r2SCAN+rVV10 gives SbSiTe3 [R-3] a calculated density of 5.46 g/cc, an E_hull (compound itself excluded from the hull) of -25 meV per atom and an E_coh of 3.16 eV per atom.